Cu2Al3 (P-3m1), free-standing 0.5 nm thick (0001) film, 5 atomic layers, both faces Al-terminated and cut 0.95 Å above the next Cu layer, 300 K, current along [11-20] by PBEsol on rescaled r2SCAN geometries (remark: not checked against measurements) -> Sharvin conductance per width GSh/W at a Fermi-level offset of -0.2 eV 7.41 G₀/nm, Sharvin conductance per width GSh/W at a Fermi-level offset of -0.1 eV 7.41 G₀/nm, Sharvin conductance per width GSh/W at a Fermi-level offset of +0.1 eV 6.42 G₀/nm, Sharvin conductance per width GSh/W at a Fermi-level offset of +0.2 eV 5.75 G₀/nm